- La2InSi2 (Pbam), (100) surface, ending in half a plane of La over Si: r2SCAN outward shift δz of outer La atoms with respect to mid-slab -0.16 Å
- pyrochlore Lu₂Ru₂O₇, (110) facet, outermost layer a half layer of O, subsurface a half layer of LuRu, a half layer of O and LuRuO₃: r2SCAN outward shift δz of outer O atoms with respect to mid-slab -0.14 Å
- Cs₃PuO₄(OH)₂·3H₂O (#15), (111) facet, outermost layer H (out of OH), subsurface O (out of OH), H (out of OH), CsH, H, O (out of OH) and H: r2SCAN outward shift δz of outer H atoms with respect to mid-slab -0.53 Å
- H5As3O10 (P-1), (010) surface, ending in H over O and H: r2SCAN+rVV10 outward shift δz of outer H atoms with respect to mid-slab -0.61 Å
- PtPS₄ (#2), (110) facet, outermost layer S, subsurface S and S: r2SCAN+rVV10 outward shift δz of outer S atoms with respect to mid-slab 0.01 Å
- SrCaCuGeSi₂ (#69), (010) facet, outermost layer a half layer of SrCa, subsurface CuGeSi₂: r2SCAN outward shift δz of outer Sr atoms with respect to mid-slab -0.19 Å, outward shift δz of outer Ca atoms with respect to mid-slab -0.53 Å
- InPO₄·2H₂O (#14), (11-1) facet, outermost layer a half layer of H, subsurface H (out of O₂H), 2 O (out of O₂H), a half layer of H and 3 O: r2SCAN outward shift δz of outer H atoms with respect to mid-slab -0.44 Å
- L12 Mn₃Rh (#221), (110) facet, outermost layer a half layer of MnRh, subsurface 2 Mn: r2SCAN outward shift δz of outer Mn atoms with respect to mid-slab -0.09 Å, outward shift δz of outer Rh atoms with respect to mid-slab -0.25 Å
- Mg₃PtO₂(BO₃)₂ (#12), (111) facet, outermost layer O, subsurface a half layer of Mg₂B₂, 2 O, O and MgPt: r2SCAN outward shift δz of outer O atoms with respect to mid-slab -0.40 Å
- ZrTi₂Al₄ (#139), (101) facet, outermost layer 2 Al, subsurface Ti: r2SCAN outward shift δz of outer Al atoms with respect to mid-slab -0.09 Å
- Sn₄As₃ (#166), (0001) facet, outermost layer Sn, subsurface As: r2SCAN+rVV10 outward shift δz of outer Sn atoms with respect to mid-slab 0.08 Å
- AgTe3 (Im-3m), (100) surface, ending in AgTe3 over AgTe3: r2SCAN+rVV10 outward shift δz of outer Ag atoms with respect to mid-slab -0.21 Å